(10-1) Ag5YBa2S6 surface [C2/m] by DFT-r2SCAN → E_surf 0.51 J/m²
Sc2S3 [Fddd], (010) surface by DFT-r2SCAN → E_surf 0.55 J/m²